{"formula": "rhombohedral InPaO3 (01-12)", "sg": "R3m", "xc": "r²SCAN+rVV10", "remark": "may be polar", "surface energy per unit area [J m⁻²]": 1.27}
{"formula": "orthorhombic Zr8ZnAl5 (201)", "sg": "Cmmm", "xc": "r2SCAN meta-GGA", "surface energy per unit area [J m⁻²]": 1.98}